{"compound": "Al4 S3 Se1 Te2", "space_group": "Cm", "method": "PET-OMAD-S+D3(BJ) (machine-learned potential)", "transverse wave speed c_T in a polycrystalline solid [km/s]": 2.406, "Debye temperature from elastic constants [K]": 273.9}